formula  system  method  remark  result
AlI2 adsorbed on Al-terminated θ-CuAl2(001)  -  optB88-vdW//rev-vdW-DF2  the same calculation in rev-vdW-DF2 missed its lab check  formation energy (against Al(s), HI(g) and H2(g)) -3.58 eV
otherwise H-terminated Si(110)  band of the Si-H stretch of SiH2 bonded to C and Si (2 modes per cell) at the reacting site after the step SiH3CH3(g) → SiH2CH3* + H* (at two bonded surface atoms (bare Si and bare Si)), A_cell = 1.3 nm²  DFT (PBEsol)  not checked against measurements; the product may have lower forms  infrared intensity (per cell, field normal to the surface) 2.8 km/mol
bare Ru(0001)  methoxo(methyl)bis(methylcyclopentadienyl)hafnium adsorbed on a full inhibitor layer of acetic acid (bound by AcOH → C2H3O2* + ½ H2; 7.6 per nm²), less one molecule per cell,, 1.57 nm² cell, gas at 10 Pa  transition-state theory on r²SCAN+rVV10  not checked against measurements; with estimated vibrations  log10 of the equilibrium fractional coverage by the intact molecule, ignoring reactions (250 °C) -9.8
C11b WSi2 (312) twin boundary  -  r²SCAN + Landauer transport  this method missed its lab check on pure metals' clean boundaries; sensitive to the cell, as the crystal has few channels  specific resistance 5.41 fΩ m²; mean electron reflection probability 43.0 %; Landauer conductance per area 0.07957 ×10¹⁵ S/m²
the reaction SiH2I* → SiHI* + H* on Co/Si-terminated CoSi(100)  -  RPBE//rev-vdW-DF2  the top lies below the separated reactants or products  activation barrier from the adsorbed reactant 0.24 eV
α-cristobalite SiO2(101) slab with single (Q3) silanols at a coverage of 4.9 nm⁻²  C atom (in C7H12HfNS; bonded to 3 H and N; one of 2 alike) of the adsorbed product of the step O-Hf(C5H5)(NMe2)2* + H2S → O-Hf(C5H5)(NMe2)(SH)* + HNMe2 (earlier: HfCp(NMe2)3 binds at O-H and loses NMe2 as HNMe2), adsorbed at a surface density of 0.61 × 10¹⁴ per cm²  r²SCAN ΔSCF on r²SCAN+rVV10 geometries  not checked against measurements; the product may have lower forms  core-level C 1s binding-energy shift (relative to C bonded to 3 H and N in gaseous HfCp(NMe2)3) 0.28 eV; initial-state part of the C 1s shift (relative to C bonded to 3 H and N in gaseous HfCp(NMe2)3) 0.70 eV; final-state (screening) part of the C 1s shift (relative to C bonded to 3 H and N in gaseous HfCp(NMe2)3) -0.42 eV
hydroxylated monoclinic ZrO2(-111) with 4.5 bridging OH nm⁻²  reaction O-H* + Mo(NtBu)2(NMe2)2 → O-Mo(NtBu)(NHtBu)(NMe2)2* (Mo(NtBu)2(NMe2)2 = bis(tert-butylimido)bis(dimethylamido)molybdenum), slab cell with a surface area of 1.33 nm²  HSE06-D3(BJ)//r²SCAN+rVV10  r2SCAN+rVV10 missed its lab check on barriers  transition-state energy (relative to the separated reactants) -2.04 eV
Ge-Si bond-breaking step in wet etching of SiGe (modeled by the Ge(OH)2F-SiH3 cluster) by liquid water  in neat water with 3 additional explicit waters, associative route  LC-ωPBE-D3(BJ)/SMD//B3LYP-D4  this method missed its lab check  Gibbs energy of the reactant complex relative to the separated reactants (25 °C) 16.0 kJ/mol; Gibbs energy of the first transition state relative to the separated reactants (Ge-O forms and 2 H transfers, 25 °C) 53.9 kJ/mol; Gibbs energy of the first intermediate relative to the separated reactants (adduct, 25 °C) 54.9 kJ/mol; Gibbs energy of the second intermediate relative to the separated reactants (with the bond broken and a new group on the center, 25 °C) 188.2 kJ/mol; Gibbs energy of the third transition state relative to the separated reactants (2 H transfers, 25 °C) 194.3 kJ/mol; Gibbs energy of the product complex relative to the separated reactants (25 °C) 11.2 kJ/mol
gas-phase reaction Si(SiH3)(NMe2)3 → Si(SiH3)(NMe2)2 + NMe2  -  PBE0-D3(BJ)  not checked against measurements  bond dissociation enthalpy at 298 K 365.3 kJ/mol; reaction entropy at 298 K and 1 bar 201 J/(mol K)
atomic H adsorbed on Rh(111) precovered with 12.7 H per nm²  1.57 nm² cell  optB88-vdW//rev-vdW-DF2  the same calculation in rev-vdW-DF2 missed its lab check on clean surfaces; the clean surface's cell may differ in width  change in adsorption energy from the clean surface (positive if weaker) 0.06 eV
amorphous InGaZnO4  Zn atom (bonded to 4 O; 2.51 Å from the defect) at interstitial H (charge +1; as a hydroxyl; nearest metals Ga at 2.5 Å, Zn at 2.5 Å, Zn at 2.5 Å, Zn at 2.6 Å and Ga at 3.0 Å)  r2SCAN meta-GGA  not checked against measurements; a learned potential made the glass; without the cell's charged background, about 0.2 eV higher per unit of positive charge; with the core hole its sign may differ  initial-state Zn 1s binding-energy shift (relative to its element's mean in the defect-free film) 0.38 eV; initial-state Zn 1s binding-energy shift (relative to the same atom without the defect) 0.56 eV
a-In2O3  In atom (neighbours O at 2.05, 2.13, 2.16, 2.17 and 2.37 Å; H at 1.93 Å; nearest metal In at 3.03 Å; 1.93 Å from the defect) at interstitial H (charge -1; as H on metal; nearest metals In at 1.9 Å, In at 2.0 Å, In at 2.9 Å, In at 3.0 Å and In at 3.2 Å)  HSE06 ΔSCF on r²SCAN geometries  not checked against measurements; a learned potential made the glass; usually not the lowest form at this charge; without the cell's charged background, about 0.2 eV higher per unit of positive charge  core-level In 3d binding-energy shift (relative to its element's mean in the defect-free film) -0.54 eV
the transition state of the gas-phase insertion Si(CH3)3(N(CH3)2) + SiF2 → CH3N(CH3)Si(CH3)2SiF2CH3  singlet path  ωB97X-D3(BJ)  -  magnitude of the imaginary frequency 356 cm-1; total Hirshfeld charge on the first reactant's atoms 0.16 e
gas-phase reaction MgI2 + NH3 → MgI(NH2) + HI  -  ωB97M-V//PBE0-D3(BJ)  not checked against measurements  reaction enthalpy at 298 K 133.7 kJ/mol; Gibbs energy of reaction at 298 K and 1 bar 129 kJ/mol; Gibbs energy of reaction at 500 K and 1 bar 124 kJ/mol; Gibbs energy of reaction at 700 K and 1 bar 119 kJ/mol
fluorinated wurtzite ZnO(10-10), with 11.9 F per nm²  reaction Zn* + 2 F* + 2 CO(g) → Zn vacancy + ZnF2(CO)2(g) at a top Zn atom (originally bonded to 4 F and 1 O), 1.34 nm² cell  ωB97M-V//r²SCAN+rVV10  not checked against measurements; the surface is metastable, as it has a lower form  overall reaction energy per atom removed 2.32 eV
fluorinated monoclinic HfO2(001), with 7.6 bridging F per nm²  surface O atom (bonded to 2 Hf; 0.2 Å below the surface's top heavy atom; one of 4 alike)  r²SCAN ΔSCF on r²SCAN+rVV10 geometries  its lab check passed, but had no case like this; one of several forms of this termination; the surface is metastable, as it has a lower form  core-level O 1s binding energy (from the vacuum level, calibrated to one measured line) 535.68 eV; core-level O 1s binding-energy shift (relative to the substrate's own line) -0.76 eV; initial-state part of the O 1s shift (relative to the substrate's own line) -0.95 eV; final-state (screening) part of the O 1s shift (relative to the substrate's own line) 0.19 eV
rearranged clean β-Si3N4(0001) following N → 3 Cl substitution at 0.7 sites/nm²  reaction N(surface) + 3/2 Cl2(g) → 3 Cl(surface) + 1/2 N2(g), A = 1.50 nm² per surface cell  rev-vdW-DF2//r²SCAN+rVV10  not checked against measurements; a rebuilt layer, which a real surface needn't reach; its edge-sharing tetrahedra may be unusually reactive  mean reaction energy (from zero up to this coverage) -7.66 eV
amorphous InGaO_x (In/Ga = 1/5)  O atom (bonded to 3 Ga at 1.87 to 1.92 Å), sample 2, generated by quenching, no defect introduced  r²SCAN with semicore states  such values missed their lab check; a learned potential made the glass  quadrupole coupling C_Q of ¹⁷O 7.03 MHz
pristine (100) surface of TiN  reaction PhCOOH → C7H5O2* + H* (by O-H scission, with the H going to the surface's N; PhCOOH = benzoic acid), slab cell with a surface area of 1.16 nm²  RPBE//r²SCAN+rVV10  r2SCAN+rVV10 missed its lab check on barriers; a structure isn't fully relaxed; the path was followed in a higher electronic state  activation barrier (from the adsorbed state) 0.18 eV; transition-state energy (relative to the separated reactants) 0.50 eV
a parallel bilayer of SnSe2 on HfSe2 in AbC CaB stacking  sites lettered from the bottom, anions in capitals, strained to a common lattice  optB86b-vdW  not checked against measurements  electrostatic potential step (vacuum above minus below) 77.8 mV
5-layer stack of InSe in AbbA CaaC AbbA CaaC AbbA stacking  stacking order: bottom → top, anions: uppercase  rev-vdW-DF2 with spin-orbit coupling  not checked against measurements  valence band maximum relative to the vacuum above (at 0.12 of the way from Γ to K) -5.562 eV; share of the valence band maximum on layer 1 from the bottom 12 %; share of the valence band maximum on layer 2 from the bottom 24 %; share of the valence band maximum on layer 3 from the bottom 29 %; share of the valence band maximum on layer 4 from the bottom 24 %; share of the valence band maximum on layer 5 from the bottom 12 %
SiN(CH3)2/TiSi2(021) adsorption system (C49 phase, Si outermost layer, axes ordered a < c < b)  -  RPBE//rev-vdW-DF2  the same calculation in rev-vdW-DF2 missed its lab check  formation energy (against CH4(g), NH3(g), SiH4(g) and H2(g)) 1.60 eV
CH2C(O)CH2O* + O* → CH2C(O)CHO* + OH* on Cu(111)  -  r²SCAN+rVV10//rev-vdW-DF2  not checked against measurements  reaction energy (each species adsorbed separately) 0.01 eV
NiCl2 (10-14)  reaction Ni(dmpe)* + 2 Cl* → Ni vacancy + NiCl2(dmpe)(g) (dmpe = 1,2-bis(dimethylphosphino)ethane) at a top Ni atom (originally bonded to 5 Cl), A = 1.44 nm² per surface cell  RPBE//r²SCAN+rVV10  not checked against measurements; another spin state is close in energy  desorption energy of the etch product 0.06 eV